First-principles data

Formula & Space group & System & Functional & Remark & Total magnetic moment per atom [μB/atom] \\
\hline
orthorhombic CoPt$_{3}$Ni$_{4}$ & Imm2, No. 44 & +2% biaxial strain in the (100) plane & HISS & doubtful: the cells may be in different spin or electronic states, so their differences needn't come from the stated change & 0.80 \\